Calculated properties

crystal  space group  case  method  remark  result
Na3Mg2SbS6  C2/m, No. 12  -  r2SCAN  -  average electron effective mass 1.10 m₀
InGa3Sn3  R-3, No. 148  119Sn Mössbauer resonance  r2SCAN  -  Sn Mössbauer isomer shift with respect to CaSnO3 or SnO2 2.74 mm/s; Sn quadrupole splitting -0.21 mm/s; principal component of the electric field gradient at the tin site 2.33 ×10²¹ V/m²; asymmetry parameter of the electric field gradient at Sn 0.80
MoMnCo21B6  F-43m  -  r2SCAN  -  atomic volume 10 Å³ per atom
Sr4AlTaO8  Cmmm, No. 65  -  r2SCAN  -  pressure derivative of the band gap 6.9 meV/GPa; computed band gap volume deformation potential -0.95 eV; computed slope of the minimum direct gap vs. ln(V/V_0) -1.62 eV; B 138 GPa
La2PtCu  P21/m, No. 11  -  r2SCAN  -  Re(ε) at 633 nm -3.9; imaginary dielectric function ε_2(633 nm) 12
Np2VCl8  C2/m, No. 12  -  r2SCAN+U+rVV10  -  hull distance 51 meV atom⁻¹; calculated density 4.84 g/cm3; heat of formation with spin-orbit effects included -2.130 eV atom⁻¹
VMoRhIr  Pmmm, No. 47  -  r2SCAN  -  reflectance at 450 nm 65 %; reflectance at 550 nm 66 %; reflectance at 633 nm 64 %; reflectance at 650 nm 63 %
CrSbS2  Pc, No. 7  -  r2SCAN+rVV10  -  density of states at the Fermi level 0.16 per eV per atom
La2MgIr3Ge4  P-4m2, No. 115  -  r2SCAN  -  perceptual lightness L* 72; CIELAB a* 2; b* value 6; C*_ab 7
C20H6F10N2  P-1  -  r2SCAN+rVV10  -  per-atom electron population of the occupied F(2p) states 5.2; band center ε_2p − E_VBM of occupied F states -6.78 eV
CaCrRuP2  I-4m2, No. 119  -  r2SCAN  -  J_s 0.39 T; electron spin polarisation at ε_F 21 %
Tl2UO2S2  C2/m  -  r2SCAN  -  r2SCAN band gap without spin-orbit coupling 1.06 eV
CsTl2F7  Cmmm, No. 65  -  r2SCAN  -  pressure derivative of the band gap 67.9 meV/GPa; computed band gap volume deformation potential -4.25 eV; computed slope of the minimum direct gap vs. ln(V/V_0) -5.06 eV; B 62.6 GPa
lanthanum titanium oxynitride  I212121, No. 24  -  r2SCAN  -  per-atom electron population of the occupied La(5d) states 1.2; band center ε_5d − E_VBM of occupied La states -3.26 eV; per-atom electron population of the occupied La(4f) states 0.2; band center ε_4f − E_VBM of occupied La states -2.18 eV; per-atom electron population of the occupied Ti(3d) states 2.0; band center ε_3d − E_VBM of occupied Ti states -3.39 eV
Ag3Au2Ge  Imma, No. 74  -  r2SCAN  -  unscreened intraband plasma energy 5.52 eV; smallest principal value of unscreened ħω_p 4.57 eV; quasi-static Q_LSPR (−ε_1/ε_2) at 633 nm 0.54; solar absorptance of an opaque sample 32 %; luminous transmittance T_lum for a 10 nm thin film 26 %; energy width ΔE of the hyperbolic window 0.00 eV
La2SiCl2  P-3m1, No. 164  -  r2SCAN+rVV10  -  ⟨V_Bader⟩(La) 23.3 Å^3; ⟨V_Bader⟩(Si) 37.4 Å^3; ⟨V_Bader⟩(Cl) 29.9 Å^3
Ag5Al2F12  C2/m, No. 12  -  r2SCAN  -  electron DOS mass m_de 8.6 m₀; effective density of states in the conduction band at 300 K 6.4e+20 per cm³; E(next same-spin CB) − E(lowest CB) 1.32 eV; hole effective mass 16 m₀; m_h* (DOS) 9.5 m₀; valence band effective density of states N_v at 300 K 7.4e+20 per cm³
β-hafnium oxide phosphate  -  -  r2SCAN  -  ⟨q_Bader⟩(Hf) 2.82 e; ⟨q_Bader⟩(P) 3.91 e; ⟨q_Bader⟩(O) -1.50 e
C14H8CuN8  Cc, No. 9  -  r2SCAN+rVV10 shifted to the HSE06 gap  -  n(0) 1.79; ion-clamped dielectric constant 3.20; refractive index at a wavelength of 589 nm 1.83; Δn(λ → ∞) 0.403; birefringence Δn at 589 nm 0.436; Abbe's number 29
La3Rh2Zn9  Immm, No. 71  -  r2SCAN  -  per-atom electron population of the occupied Zn(3d) states 10; DOS-weighted average of E − E_F over occupied Zn 3d states -7.39 eV
Er2CdGe2  P4/mbm, No. 127  -  HSE06  4f levels left out  computed E_gap 0.0 eV
MgPd6As2  C2/m, No. 12  -  r2SCAN  -  magnitude of the As quadrupole coupling constant 41.4 MHz; highest As NQR frequency 23.3 MHz
AuInP2  C2/m  -  r2SCAN  -  C46 -1.5 GPa
Pd7SnSb2Te2  I4/mmm, No. 139  -  r2SCAN  -  ⟨V_Bader⟩(Pd) 18.0 Å^3; ⟨V_Bader⟩(Sn) 15.7 Å^3; ⟨V_Bader⟩(Sb) 25.3 Å^3; ⟨V_Bader⟩(Te) 27.6 Å^3
Ca4GaNbO8  P21/c, No. 14  -  HSE06  -  computed E_gap 5.0 eV
Sc4Rh2PdAg  R-3m, No. 166  -  r2SCAN  -  ⟨q_Bader⟩(Sc) 1.57 e; ⟨q_Bader⟩(Rh) -1.82 e; ⟨q_Bader⟩(Pd) -1.52 e; ⟨q_Bader⟩(Ag) -1.14 e
AuIn2S  R-3m  -  r2SCAN  -  absorption cross section per unit volume of a small sphere in water from 400 to 700 nm 18 μm²/μm³; absorption cross section per unit volume of a small sphere in water from 700 to 1350 nm 4.8 μm²/μm³
Y4Sc3  R-3  -  r2SCAN  -  ω_p 1.48 eV; root-mean-square Fermi velocity 1.43 ×10⁵ m/s; ρ_0λ product 34.9 ×10⁻¹⁶ Ω m²; smallest principal plasma frequency 1.38 eV; plasma frequency along the direction where it is highest 1.65 eV; ρλ product along the best axis 30.2 ×10⁻¹⁶ Ω m²
Cs3Na2CuAs2  P63/mmc, No. 194  -  r2SCAN+rVV10  -  ⟨V_Bader⟩(Cs) 39.9 Å^3; ⟨V_Bader⟩(Na) 13.3 Å^3; ⟨V_Bader⟩(Cu) 24.1 Å^3; ⟨V_Bader⟩(As) 49.6 Å^3
CuCoMnO4  C2221  -  r2SCAN+U  -  per-atom electron population of the occupied O(2p) states 5.1; band center ε_2p − E_VBM of occupied O states -3.75 eV
CsK2Tl3I6  C2/m  -  r2SCAN+rVV10  -  ⟨V_Bader⟩(Cs) 39.8 Å^3; ⟨V_Bader⟩(K) 23.5 Å^3; ⟨V_Bader⟩(Tl) 34.8 Å^3; ⟨V_Bader⟩(I) 57.3 Å^3
niobium pentoxide  P212121, No. 19  -  r2SCAN  -  bulk modulus K 56 GPa